Computed values

## ferroelectric Pca2_1 Hf0.5Zr0.5O2(111) film sandwiched between Ru(0001) electrodes under short-circuit conditions, 6 cation planes thick, ordered alloy, hcp Ru strained to fit the film, abrupt single-domain model, polarization counted from cubic fluorite, with Nb in place of all the outermost cations and 1/2 O added for each outermost cation at its top interface, polarized away from the top interface
RPBE on r²SCAN+rVV10 geometries results
remark: not checked against measurements
out-of-plane electric field Ez inside the film (negative if antiparallel to P): 3.7 MV/cm

## low-density amorphous InGaZnO4 (mass density 4.75 g/cm³) containing an H_i defect, 168-atom supercell, sample 8
r²SCAN + transition-state theory results
remark: a learned potential made the glass; the activation energy is too high, to judge by measurements
defect diffusivity at 100 °C in charge state +1, as log10(D in cm²/s): -25.0
defect diffusivity at 200 °C in charge state +1, as log10(D in cm²/s): -20.1
defect diffusivity at 300 °C in charge state +1, as log10(D in cm²/s): -16.9
defect diffusivity at 400 °C in charge state +1, as log10(D in cm²/s): -14.7

## CH3N(CH3)CH2CH2NCH3* → CH3NCH2CHN(CH3)CH3* + H* on Ni/Si-terminated NiSi(111)
harmonic transition-state theory on RPBE//rev-vdW-DF2 results
decadic logarithm of the forward rate coefficient in s⁻¹ at 200 °C: -1.2
decadic logarithm of the forward rate coefficient in s⁻¹ at 300 °C: 1.2
decadic logarithm of the forward rate coefficient in s⁻¹ at 400 °C: 2.9
log10 of the site-normalized backward rate constant in s⁻¹ at unit coverages, 300 °C: -1.7

## free pair of neutral sulfur and technetium atoms, spin-polarized (unrestricted), lowest state found
scalar-relativistic CCSD(T) results
remark: unlike r2SCAN's
net number of unpaired spins at a separation of 0.4 Å: 1
net number of unpaired spins at a separation of 0.45 Å: 1
net number of unpaired spins at a separation of 1.6 Å: 1

## bare Cu2O(111), ordered monolayer of the phosphonic acid C6H6F9O3P (R-PO(OH)2 → RPO3H* + H*, R = 1H,1H,2H,2H-perfluorohexyl, H* on a surface anion), 2.15 molecules per nm², 2 per cell
optB88-vdW on rev-vdW-DF2 geometries results
remark: not checked against measurements; a non-stoichiometric surface may be more stable; a proton has passed between the heads, so the equation gives their average form; includes a rearrangement of the surface
energy change per molecule on reaction of the gas with the uncoated surface (negative if energy is released): -3.06 eV

## TaSi2 in P6222, no. 180, Co_{Ta}, chemical-potential range limited by precipitation of the pure elements or by vacancies forming spontaneously, without other compounds as competing phases
RPBE on r²SCAN geometries results
remark: not checked against measurements
defect formation energy of dissolved Co, Ta-rich chemical potentials, bulk Co reference: 1.87 eV
defect formation energy of dissolved Co, Si-rich chemical potentials, bulk Co reference: 0.54 eV

## gas-phase dissociative electron attachment e⁻ + InMe3(CO) → InMe3⁻ + CO
PBE0-D3(BJ)//ωB97X-D3(BJ) results
remark: not checked against measurements
minimum energy thermochemically required for the reaction at 0 K: -0.06 eV

## gaseous GaMe(AsH3), name: (arsine)(methyl)gallium
B2GP-PLYP-D3(BJ)//ωB97X-D3(BJ) results
remark: not checked against measurements; more diffuse functions might bind the anion more; the ion is at best metastable
adiabatic electron affinity Eea: -0.02 eV
vertical detachment energy of the anion: 0.14 eV

## Sc,F-codoped polar orthorhombic ZrO2 (Pca2₁) with Sc on 12.5% of cation sites and F on 6.25% of anion sites, cell and ions relaxed to zero stress, single Zr28Sc4O60F4 SQS cell, single-domain state, 1 along the long axis, 3 along P measured from the fluorite phase
HSE06 hybrid DFT results
remark: not checked against measurements
stiffness matrix element C11: 338 GPa
stiffness matrix element C22: 382 GPa
stiffness matrix element C33: 383 GPa
stiffness matrix element C23: 125 GPa
stiffness matrix element C13: 91 GPa
stiffness matrix element C12: 126 GPa

## orthorhombic Pca2_1 Hf0.5Zr0.5O2 with Gd and Ga on 3.12% and 3.12% of the cation sites and compensating V_O on 1.56% of the O sites, σ = 0, single SQS configuration, Hf15Zr15GdGaO63
HSE06 hybrid DFT results
εr^S (static, mean): 23.6
static k value along the long a-axis at fixed strain: 20.0
static relative permittivity εr along the b axis at constant strain: 24.6
low-frequency dielectric constant along [001], the polar axis, at constant strain: 26.1

## a-TiO2 with a surface OH coverage of 4.1 per nm², reaction C5H13O2Si* + H* → C3H8 + C2H6O2Si* at a full inhibitor layer of trimethoxy(propyl)silane (bound by Si(nPr)(OMe)3 + H* → SiC5H13O2* + CH4O; 2.0 per nm²), A = 1.46 nm² per cell
transition-state theory on optB88-vdW//r²SCAN+rVV10 results
remark: r2SCAN+rVV10 missed its lab check on layers' densities and losses; one patch of a glass that a learned potential made; other bonds change too
log10 k in s⁻¹ for the product desorption step at 250 °C: 12.9

## amorphous oxide of In and Zn in the atomic ratio 1:5, O atom (bonded to 3 Zn; to 4 Zn without the defect; 3.37 Å from the defect) at an O vacancy holding one H (charge -1; as H on metal; the missing O was bonded to 4 Zn; nearest metals Zn at 1.8 Å, Zn at 1.9 Å, Zn at 2.4 Å, Zn at 2.6 Å and Zn at 3.2 Å)
HSE06 on r²SCAN geometries results
remark: such values missed their lab check; a learned potential made the glass; it may ionize in a larger cell; metals trap two of the electrons, and in HSE06 such forms are almost never as stable as charge +1; the sign means little, as η is near 1
NQCC C_Q for ¹⁷O: -2.97 MHz

## hexagonal SiC (4H, P6₃mc) with 3.0×10²¹ Sb atoms/cm³ occupying 6.25% of the C positions, neutral dopants periodically arranged on hexagonal sites (4 Si neighbors, symmetry 3m), undoped lattice constants from r2SCAN, SOC omitted
TASK on r²SCAN geometries results
remark: not checked against measurements; another form is close in energy, and other methods may prefer it; the valence band edge is ill-defined
calculated mean energy of the lowest minority-spin impurity band in the gap (above the valence band edge): 0.28 eV
calculated bottom of the lowest minority-spin impurity band in the gap (above the valence band edge): -0.19 eV
calculated top of the lowest minority-spin impurity band in the gap (above the valence band edge): 1.40 eV
degree of occupation of the lowest minority-spin impurity band in the forbidden gap: 100 %
share on Sb of the lowest minority-spin impurity band in the gap: 36 %
contribution of the neighbors of Sb to the lowest minority-spin impurity band in the gap: 16 %

## SiMe3(NHSiMe3) adsorbed on bare cubic TaN(100), distorted, non-dissociative adsorption, θ = 0.65 nm⁻²
r²SCAN+rVV10 results
remark: the thin slab distorts; the surface is metastable, as it has a lower form; at best metastable, as a reacted form is lower in r2SCAN+rVV10
net atoms-in-molecules (Bader) charge on the adsorbate: -0.05 e
ΔΦ: -0.88 eV

## a-SiOₓ (x = 1.5, Si44O66 model), reaction Si-Si + NH3 → Si-NH2 + H-Si of one molecule with one Si-Si bond, single site chosen for a low-energy TS: bond length 2.42 Å, Si under attack bound to 2 O and 2 Si, departing Si bound to 2 O and 2 Si with angles of 102°, 111° and 117° to that bond
PBE0-D3(BJ) on r²SCAN+rVV10 geometries results
remark: barely checked against measurements; the glass is a bond-switching model; probably about 0.2 eV too low, to judge by coupled cluster on molecules
ΔE‡ (relative to the separated gas molecule and glass): 1.05 eV
ETS − E(lowest state of the molecule beside the bond): 1.28 eV

## layered hexagonal Al0.75Sc0.25N (layers constrained to be planar) co-doped with 4.17% Mg on the cation sublattice and 4.17% O on the anion sublattice, σ = 0, single SQS configuration, Al34Sc12Mg2N46O2
HSE06 on r²SCAN+rVV10 geometries results
remark: not checked against measurements
valence band offset relative to the wurtzite phase (anion-aligned): 1.09 eV
CBM offset from the wurtzite phase with alignment at the anions: -0.40 eV

## bilayer ZrSe2 in antiparallel alignment as it slides from the AbC AcB to the AbC BaC configuration, P⊥ = 2 GPa, sites bottom → top, anions uppercase
optB86b-vdW results
remark: not checked against measurements; sensitive to the choice of valence shells
shear domain wall energy (Frenkel-Kontorova model): 0.850 eV/nm
EDW (tensile wall, FK model): 1.337 eV/nm
tensile soliton width (Frenkel-Kontorova model): 4.96 nm

## gas-phase reaction Pd(guan)2 → Pd(guan) + guan, guan: N,N'-diisopropyl-2-dimethylamidoguanidinato
PBE0-D3(BJ) results
shortest Pd-N bond length to the leaving ligand in the reactant: 2.050 Å
maximum Pd-N distance to the leaving ligand in the reactant: 2.069 Å
total Wiberg-Mayer bond order to the leaving ligand: 0.84
net Bader charge on the leaving group in the reactant: -0.37 e
unrelaxed electronic dissociation energy: 442 kJ mol⁻¹

## dissociation of adsorbed CH3NC(CH3)NC into adsorbed CH2NC(CH3)NC and H on Ir(111)
harmonic transition-state theory on RPBE//rev-vdW-DF2 results
decadic logarithm of the forward rate coefficient in s⁻¹ at 200 °C: 6.9
decadic logarithm of the forward rate coefficient in s⁻¹ at 300 °C: 7.9
decadic logarithm of the forward rate coefficient in s⁻¹ at 400 °C: 8.7
log10 of the site-normalized backward rate constant in s⁻¹ at unit coverages, 300 °C: 5.2

## the gas-phase reaction Ge(SH)4 → Ge(SH)3 + SH
ωB97M-V//PBE0-D3(BJ) results
remark: not checked against measurements
bond strength as the dissociation enthalpy at T = 298 K: 299.0 kJ mol⁻¹
ΔrG (298 K, 1 bar): 252 kJ mol⁻¹
ΔrG (500 K, 1 bar): 219 kJ mol⁻¹
ΔrG (700 K, 1 bar): 187 kJ mol⁻¹

## gas-phase reaction Zr(NMe2)3(OEt) → Zr(NMe2)2(OEt) + NMe2
ωB97M-V//PBE0-D3(BJ) results
remark: not checked against measurements
bond strength as the dissociation enthalpy at T = 298 K: 365.2 kJ mol⁻¹
ΔrG (298 K, 1 bar): 312 kJ mol⁻¹
ΔrG (500 K, 1 bar): 274 kJ mol⁻¹
ΔrG (700 K, 1 bar): 237 kJ mol⁻¹

## CH3NCH2 adsorbate on the mixed molybdenum/nitrogen termination of beta-Mo2N(001)
detailed balance with unit sticking on RPBE//rev-vdW-DF2 results
remark: the same calculation in rev-vdW-DF2 missed its lab check on binding energies
log10 k_des(200 °C) in s⁻¹: 4.6
log10 k_des(300 °C) in s⁻¹: 6.9
log10 k_des(400 °C) in s⁻¹: 8.5

## free pair of neutral potassium and palladium atoms, lowest-energy state found, classical scattering from the repulsive branch, as a function of c.m. collision energy
scalar-relativistic MP2 results
remark: not checked against measurements
transport cross section at 100 eV: 3.89 Å²
transport cross section at 300 eV: 2.43 Å²
transport cross section at 1000 eV: 1.33 Å²
transport cross section at 3000 eV: 0.657 Å²

## oxygen vacancy near the GeO2/Ge(001) interface, interface 2, depth 2.5 Å into a-GeO2, 2 germanium neighbors
r2SCAN meta-GGA results
remark: one site in one model; one charge is only metastable; not converged with the cell's size; the same calculation in HSE06 missed its lab check
Fermi energy relative to the Ge VBM at which charge states +2 and +1 are equally stable: -1.13 eV
Fermi energy relative to the Ge VBM at which charge states +1 and 0 are equally stable: -0.91 eV